Computed values

Crystal; Symmetry; Case; Method; Result
SiGeO4; I4_1md, #109; +1% axial strain in the [001] direction; PBEsol; "a-axis lattice constant 6.078 Å; length of lattice vector c 5.623 Å; crystallographic density D_x 5.266 g/cm3; mean distance to the closest neighbouring atom 1.796 Å; min. Ge–1NN distance 1.875 Å; longest center-to-vertex distance in the Ge coordination polyhedron 1.889 Å"
Zn4S3Se; P3m1, #156; -; PBE+D3(BJ); directional harmonic mean hole mass ⟨1/m_h*⟩⁻¹ 0.411 m_0
BaAl2SnO6; P4/mmm, #123; -; r²SCAN; heat of formation -2.50 eV per atom
Ga2AlSb3; P3m1, #156; -; r²SCAN; Debye characteristic temperature from elastic data 276.0 K